Simulation summary

Within PBE, ordered CdTe0.5S0.5 [P-4m2, No. 115] is found to have a highest Γ-point phonon frequency of the simulation cell of 235.4 1/cm and an excess enthalpy over a mechanical mixture of F-43m CdTe and F-43m CdS of 37.70 meV atom⁻¹.